DFT results

According to r2SCAN+U, scaled to measurement, Ba2ZnTeO6 (R-3m) has a r2SCAN+U-derived photon energy of Mn(II) emission of 1.72 eV.
According to r2SCAN+rVV10, Li3TeSe3Cl (R3m) has a V/N of 25.3 Å^3/atom.
At the r2SCAN level, a (100) slab of β-NbON shows a specific surface energy of 1.31 J/m2.
At the PBEsol level, the (211) surface of Zr3Si (P42/n) shows a specific surface energy of 2.06 J/m2.
According to HSE06, K3GeTe3 (C2/c) has a theoretical band gap E_g of 1.94 eV.
According to r2SCAN, Na2GaBO4 (I-4) (no spin) has a V/N of 10.6 Å^3/atom.
At the r2SCAN+U level, Sr2Pb2CuFeO6 (Pmc21) shows a formation energy of -1.94 eV atom⁻¹.
At the the study of adsorption in BEEF-vdW (on RPBE's structures) level, a (201) slab of Zr2WSi2 (P4/mbm) shows a BEEF-vdW error estimate for E_ads(H) of 0.05 eV.
According to r2SCAN, Ba4Mn3O10 (Cmce) has an incompressibility of 112 GPa.
According to r2SCAN, Cd8Te7S (F-43m) has a density of 5.59 g/cm3, a formation energy ΔE_cp relative to the most competing phases of 19 meV atom⁻¹ and an atomisation energy per atom of 2.29 eV atom⁻¹.
At the r2SCAN level, ZrNi2Al5 (I4/mmm) shows a density of 4.94 g/cm3, a formation energy ΔE_cp relative to the most competing phases of 4 meV atom⁻¹, an atomisation energy per atom of 4.74 eV atom⁻¹ and an electronic density of states at the Fermi level N(E_F) of 0.29 per eV per atom.
At the r2SCAN level, Sr3Ru2O7 (Cmc21) shows an elongation of the Wulff polyhedron of 1.05, a flatness of the equilibrium crystal shape of 1.425, a relative area of the most exposed facet family in the Wulff construction of 43 %, a mean specific surface energy of the Wulff polyhedron of 0.98 J/m2, an E_f of a 5 nm nanoparticle of -2.120 eV atom⁻¹ and a sphericity (Wulff construction) of 0.86.
According to r2SCAN, Zr3CoAs2 (Pnma) has a density of 7.43 g/cm3, a formation energy ΔE_cp relative to the most competing phases of 38 meV atom⁻¹, an atomisation energy per atom of 5.56 eV atom⁻¹ and an electronic density of states at the Fermi level N(E_F) of 0.53 per eV per atom.
According to r2SCAN, ZrNi2Si2 (I4/mmm) has a lowest antisite pair formation energy of 2.13 eV.
At the band alignment in G0W0 (on r2SCAN's bands) level, a (010) slab of AlTaO4 (P2/c) shows an IP (G0W0) of 8.84 eV and an E_vac − E_CBM (G0W0, most stable face) of 2.84 eV.
At the r2SCAN level, a (001) slab of Ni5Be4Zn (P4/mmm) shows a ΔE_H* (r2SCAN) of -0.475 eV, an energy of adsorption of CO (r²SCAN meta-GGA) of -1.30 eV and a ΔE(H*) − ΔE(CO*) computed with r2SCAN of 0.82 eV.